According to WC, MoFeGa [Imm2] (spins parallel) has a magnetization M of 0.00 μB/atom.

At the SevenNet-0 (machine-learned potential) level, Ca2MgNi4Sn3 [P-4m2] (remark: without LO-TO splitting) shows an ω$_{max}$(Γ) of 276 1/cm.

According to MACE-MPA-0 (machine-learned potential), AlNi$_4$Hf$_2$Mg [No. 164] ((10$\bar{1}$0) in-plane biaxial strain of +0.5%) has a volume of 15.0 Å3/atom.

According to r²SCAN, Ni$_3$PdSc$_4$ [No. 166] ((0001) in-plane biaxial strain of -1%) has a lattice parameter along the a axis of 4.468 Å, a lattice parameter c of 22.33 Å, a ρ$_{calc}$ of 5.968 g/cm³, a mean nearest-neighbor separation of 2.726 Å, a minimum first-shell coordination distance d$_{min}$ of Ni of 2.719 Å and a d$_{max}$ from Ni to its first coordination shell of 3.185 Å.

At the DFT-LDA level, LaSn2TaO6 [Fm-3m] shows a formation energy from the elements of -2.30 eV/atom.

According to r²SCAN, BiZnSc [No. 139] has a DOS near E$_F$ (about ±0.2 eV) of 0.730 states/eV per atom.

At the HSE level, Ti3Re4Si [Pmmm] shows a calculated band gap E$_g$ of 0.00 eV.

At the WC level, Co$_3$Ta [No. 166] shows a calculated band gap E$_g$ of 0.00 eV.

At the r²SCAN level, ZnTl$_2$S$_2$ [No. 72] shows a calculated band gap E$_g$ of 1.31 eV.

At the GGA-PBEsol level, SnAu$_2$Ni$_5$ [No. 139] shows a bulk modulus of 194 GPa.

At the GGA-PBEsol level, Lu2TaNbO8 [P-1] shows a formation energy from the elements of -3.28 eV/atom.

At the MACE-MPA-0 (machine-learned potential) level, AlIrO$_4$ [No. 109] (remark: without LO-TO splitting) shows an ω$_{max}$(Γ) of 651 1/cm.

At the rev-vdW-DF2 level, Hf2TaS2Se4 [P3m1] shows a volume of 22.8 Å3/atom.

At the TASK level, AuCuTl$_2$I$_6$ [No. 139] (in the Cs$_2$CuAuI$_6$ lattice) shows a calculated band gap E$_g$ of 0.95 eV.

According to HSE, Sr3MgO4 [Pm-3m] has a ρ$_{calc}$ of 4.676 g/cm³, a mean nearest-neighbor separation of 2.498 Å, a lattice parameter along the a axis of 4.996 Å and an average Mg-site bond length (6 nearest neighbors) of 2.498 Å.

At the HSE level, TaZrK$_2$S$_6$ [No. 225] shows a formation energy from the elements of -1.19 eV/atom.

According to HSE, ReWNb$_2$S$_8$ [No. 25] (0% unlike-species pairs, Pmm2 ordering) has a calculated band gap E$_g$ of 0.00 eV.

According to r²SCAN, Mo$_{15}$W [No. 221] has a lattice parameter along the a axis of 6.302 Å, a ρ$_{calc}$ of 10.77 g/cm³ and a mean nearest-neighbor separation of 2.728 Å.

According to GGA-PBEsol, V$_2$Se$_3$ [No. 163] (remark: doubtful: it relaxed to a cell whose proportions differ from the given one's by over 8%) has a formation energy from the elements of -0.72 eV/atom.

At the DFT-LDA level, Mn7Ni [Im-3m] shows a DOS near E$_F$ (about ±0.2 eV) of 1.962 states/eV per atom, a spin polarization near the Fermi level of 23.66 % and a max. atomic spin moment m$_s$ of 0.396 μB.

According to BEEF-vdW, Zr$_3$Sb [No. 82] has a DOS near E$_F$ (about ±0.4 eV) of 0.904 states/eV per atom.

At the r²SCAN level, Pb$_5$Se$_4$Te [No. 160] shows a calculated minimum direct energy gap of 1.817 eV.

At the Stillinger-Weber (force field) level, Zn$_4$CdSe$_3$Te$_2$ [No. 8] ((001) in-plane biaxial strain of -0.8%) shows a volume of 25.7 Å3/atom.

According to HSE, YLi$_3$As$_2$ [No. 164] has a calculated minimum direct energy gap of 1.780 eV, a hole effective mass (harmonic mean over directions) of 0.270 m_0, a Hill-averaged shear modulus G$_H$ of 49.62 GPa, a Young's modulus (Voigt–Reuss–Hill average) of 116.2 GPa, a stiffness matrix element C11 of 133.5 GPa and a stiffness matrix element C12 of 25.68 GPa.

According to GGA-PBEsol, La2CdSi2 [C2/m] has a lattice parameter along the a axis of 11.22 Å, a lattice parameter b of 4.478 Å, a lattice parameter c of 10.97 Å, a ρ$_{calc}$ of 6.171 g/cm³, a mean nearest-neighbor separation of 2.728 Å and a conventional unit cell angle β of 119.3 deg.

At the GGA-PBEsol level, FeRbF$_6$ [No. 166] (in the RbRuF$_6$ lattice) shows a magnetization M of 0.38 μB/atom.

At the rev-vdW-DF2 level, HgYSTe [No. 166] shows a volume of 27.9 Å3/atom.

At the r²SCAN level, GePb$_{11}$ [No. 157] shows a calculated band gap E$_g$ of 0.00 eV.

At the SCAN+rVV10 level, ZnPt$_4$Fe [No. 123] ((001) in-plane biaxial strain of -1.5%) (remark: doubtful) shows an elastic strain energy of 6.584 meV atom⁻¹.

At the PET-OMat-S (machine-learned potential) level, In$_5$AlN$_5$As [No. 187] (remark: doubtful: it includes the strain energy of another functional's geometry) shows a formation energy from the elements of 0.50 eV/atom.

According to GGA-PBEsol, Fe6CGe2 [P-62m] has a calculated band gap E$_g$ of 0.00 eV.

At the PBEsol+SOC level, vanadium(III) bromide [No. 12] (AFM, alternating (100) planes) shows a DOS near E$_F$ (about ±0.4 eV) of 0.941 states/eV per atom, a max. atomic spin moment m$_s$ of 1.863 μB and a maximum absolute local orbital moment of 0.100 μB.